Calculated properties

According to r2SCAN+rVV10, La/Ga co-doped BaTiO3 perovskite (2 La replacing Ba and 2 Ga replacing Ti per 8 f.u.) (one quasi-random cell, stress-free, space group Cm, pseudocubic axes a ≤ b ≤ c) (remark: this method missed its lab check; the cell is polar, so this may be a frozen ferroelectric's response) has a soft-mode frequency along the a axis of 75 1/cm, a frequency of the soft mode polarized along b of 147 1/cm, a wavenumber of the soft transverse optical phonon polarised along c of 147 1/cm, an a-axis soft-mode contribution normalized to the a-axis ionic dielectric constant of 0.49, a ratio of the soft-mode dielectric strength to the ionic permittivity along b of 0.14 and a soft-mode fraction of the ionic dielectric constant along c of 0.14.

At the hybrid DFT (HSE06) level, a defect pair of Bi at a substitutional site and F in an interstitial position (Bi_Si–F_i) in diamond cubic silicon (net spin 0 μB at charge +2 and 1 μB at charge +1) (remark: one charge is never the lowest (negative U); the pair isn't bound at some charges; such values missed their lab check) shows an energy released on relaxing charge state +2 from the equilibrium geometry of charge state +1 to its own of 0.19 eV, a Huang–Rhys factor on the q = +2 potential energy surface, starting from the q = +1 structure of 8.0, an energy of the effective phonon mode at charge +2, 1D configuration coordinate for the +2/+1 transition of 24 meV, an energy of the effective phonon mode at charge +1, 1D configuration coordinate for the +2/+1 transition of 14 meV and an emission FWHM at 0 K for hole capture in charge state +1 of 0.18 eV.

At the RPBE//r2SCAN+rVV10 level, the etch step ClF3(g) → Cl (on 2 O) + 3 F (each on 1 Ti) (ClF3 breaking its Cl-F bond) on clean TiO2-terminated (001) surface of tetragonal SrTiO3 (1.21 nm² cell) (remark: not checked against measurements; a lower path may exist) shows an activation energy from the adsorbed state of 0.10 eV, an apparent activation barrier relative to the separated reactants of -1.21 eV and an activation energy of the reverse reaction of 2.83 eV.

At the DFT (r2SCAN) level, an O atom (bonded to 3 Ga; 3.58 Å from the defect) at an O vacancy holding one H (charge +1; as H on metal; the missing O was bonded to 3 Ga; nearest metals Ga at 1.6 Å, Ga at 1.9 Å, Ga at 3.0 Å, Ga at 3.2 Å and Ga at 3.6 Å) in amorphous gallium-zinc oxide (5:1 Ga:Zn) (remark: not checked against measurements; a learned potential made the glass; includes a lasting rearrangement of the glass; without the cell's charged background, about 0.2 eV higher per unit of positive charge; with the core hole its sign may differ) shows an initial-state O 1s binding energy relative to the average for oxygen in the defect-free film of -0.30 eV and a change in the atom's initial-state O 1s binding energy on introducing the defect of 0.18 eV.